We ran rev-vdW-DF2 on the band of the C-H stretch of CH2 bonded to C and N (mixed with the C-H stretch of CH3 bonded to N; the lower in wavenumber of 2 such; 4 modes per cell) at the reacting site after the step N-H* + Hf(NEtMe)4 → N-Hf(NEtMe)3* + HNEtMe on NH2/NH-terminated β-Si3N4(0001) (6.0 NH2 nm⁻², 6.0 NH nm⁻²) (slab model with a cell area of 1.5 nm²) (remark: such values missed their lab check in r2SCAN+rVV10; the product may have lower forms) and found that its intensity-weighted mean harmonic frequency is 2800 1/cm.
When the band of the antisymmetric N-C stretch of CH3 bonded to N (3 modes per cell) at the reacting site after the step La-O-H* + Hf(NMe2)4 → La-O-Hf(NMe2)3* + HNMe2 (earlier: LaCp3 binds at O-H and loses Cp as CpH, then H2O replaces the grafted group's Cp with OH, releasing CpH (twice)) on (101) surface of α-cristobalite SiO2 with 4.9 Q³ silanols/nm² (slab model with a cell area of 1.6 nm²) is calculated with r2SCAN+rVV10 (remark: such values missed their lab check in r2SCAN+rVV10; other bonds also changed, which the equation doesn't show; the product may have lower forms), the intensity-weighted mean harmonic frequency is 1169 1/cm.
When the H interstitial paired with a Zn dopant on a Ga site in CuAu-I ordered InGaAs2 [P-4m2] (In and Ga in alternate (001) planes (the real alloy is mostly random), charge 0, Cs symmetry, local vibrational mode: the 2nd highest of 3, a bend or wag of H across its bond to As) is calculated with r²SCAN, the harm. freq. is 492 1/cm, the harmonic mode frequency ω (64-site supercell, Brillouin zone sampled at one point) is 503 1/cm and the harmonic LVM frequency ω after D-for-H substitution at the defect is 357 1/cm.
We ran PBEsol on the band of the symmetric Si-F stretch of F bonded to Mo and Si (one mode per cell) at the reacting site before the step F* + SiF3* → SiF4 (earlier: SiF4 dissociates at its bond to F) on bare Mo(110) (1.1 nm² cell) (remark: such values missed their lab check in r2SCAN+rVV10) and found that its harm. freq. is 648 1/cm.
When the band of the bend of OH bonded to Ga (mixed with the rock of CH3 bonded to Si; the lower in wavenumber of 2 such; 2 modes per cell) at the reacting site after the step O-H* + SiMe3(NMe2) → O-SiMe3* + HNMe2 on OH/H-terminated GaAs(110) (one OH on each surface Ga, one H on each surface As) (slab model with a cell area of 1.4 nm²) is calculated with r2SCAN+rVV10 (remark: the product may have lower forms), the intensity-weighted mean harmonic frequency is 835 1/cm.
When the band of the antisymmetric Ga-C stretch of CH2 bonded to C and Ga (one mode per cell) at the reacting site after the step O-H* + GaEt3 → O-GaEt2* + C2H6 on hydroxylated monoclinic HfO2(-111) with terminal and bridging OH densities of 2.3 and 2.3 nm⁻² respectively (slab model with a cell area of 1.3 nm²) is calculated with rev-vdW-DF2 (remark: such values missed their lab check in r2SCAN+rVV10; the product may have lower forms), the harm. freq. is 548 1/cm.
When the band of the Ge-B stretch of BH2 bonded to Ge and Si (mixed with the wag of BH2 bonded to Ge and Si; bend of SiH bonded to B and two Si; the higher in wavenumber of 2 such; one mode per cell) at the reacting site after the step BH3(g) → BH2* + H* (at the two atoms of one dimer (bare Si and bare Ge)) on otherwise H-terminated Si(001)-2×1 (slab model with a cell area of 2.4 nm²) is calculated with r2SCAN+rVV10 (remark: other bonds also changed, which the equation doesn't show; the product may have lower forms), the harm. freq. is 607 1/cm.
When the band of the Hf-O stretch of OH bonded to Hf (mixed with the symmetric Al-O stretch of OH bonded to two Al and Hf; one mode per cell) at the reacting site after the step O-HfCl3* + H2O → O-HfCl2(OH)* + HCl (earlier: HfCl4 binds at O-H and loses Cl as HCl) on hydroxylated α-Al2O3(0001), with 15.3 bridging OH per nm² (1.4 nm² cell) is calculated with PBEsol (remark: such values missed their lab check in r2SCAN+rVV10; the product may have lower forms; less sure, as it couples to atoms that were held), the harm. freq. is 579 1/cm.
When the band of the Ga-Cl stretch of Cl bonded to Ga (one mode per cell) at the reacting site after the step MoO2Cl2 → MoO2Cl* + Cl* on bare (10-10) facet of GaN (slab model with a cell area of 1.0 nm²) is calculated with PBEsol (remark: the product may have lower forms), the harm. freq. is 393 1/cm.
We ran PBEsol on the band of the symmetric C-H stretch of CH3 bonded to Ir (one mode per cell) at the reacting site after the step Pt(MeCp)Me3 → Pt(MeCp)Me2* + Me* on uncovered (111) face of iridium (slab model with a cell area of 1.0 nm²) (remark: such values missed their lab check in r2SCAN+rVV10; other bonds also changed, which the equation doesn't show; the product may have lower forms) and found that its harm. freq. is 2918 1/cm.
We ran rev-vdW-DF2 on the band of the Si-H stretch of SiH bonded to two Cl and Ge (one mode per cell) at the reacting site after the step SiH2Cl2(g) → SiHCl2* + H* (at the two atoms of one dimer (bare Ge and bare Ge)) on clean Ge(001)-2×1 (2.6 nm² cell) (remark: the product may have lower forms) and found that its harm. freq. is 2124 1/cm.
When the H interstitial paired with a missing O atom in cubic yttrium oxide [Ia-3] (charge -1, C1 symmetry, local vibrational mode: the 2nd highest of 3) is calculated with RPBE at r2SCAN's lattice, the harm. freq. is 1097 1/cm.
When the band of the antisymmetric deformation of CH3 bonded to C (2 modes per cell) at the reacting site after the step O-H* + ZnEt2 → O-ZnEt* + C2H6 on InGaZnO4 (amorphous, surface OH: 6.9 nm⁻²) (slab model with a cell area of 1.2 nm²) is calculated with rev-vdW-DF2 (remark: such values missed their lab check in r2SCAN+rVV10; one small patch, and a learned potential made the glass; the product may have lower forms), the intensity-weighted mean harmonic frequency is 1443 1/cm.
We ran PBEsol at r2SCAN's lattice on a native Ga interstitial paired with a C dopant on an O site in beta-gallium oxide (charge +3, at a 3-fold site of O, C1 symmetry, local vibrational mode: the only one found about its light atoms) (remark: its lab check passed, but had no case like this) and found that its harm. freq. is 866 1/cm.
When the band of the Ru-C stretch of C bonded to O and Ru (2 modes per cell) at the reacting site after the step W(CO)5* → W(CO)4* + CO* (earlier: W(CO)6 dissociates at its bond to CO) on uncovered (0001) face of ruthenium (slab model with a cell area of 1.0 nm²) is calculated with rev-vdW-DF2 (remark: such values missed their lab check in r2SCAN+rVV10; the product may have lower forms), the intensity-weighted mean harmonic frequency is 467 1/cm.